Simulation summary

With r2SCAN, we obtain for the SnGaIr$_{2}$Ba (100) surface (space group P4/nmm) (8.9 Å thick) a density of states within about 0.2 eV of the Fermi level of 0.477 states/eV per atom.

Calculations on Cu3Au-type Pt$_{3}$Mg with HISS yield a density of states within about 0.2 eV of the Fermi level of 0.633 states/eV per atom and a mean Fermi velocity of 5.930 10⁵ m/s.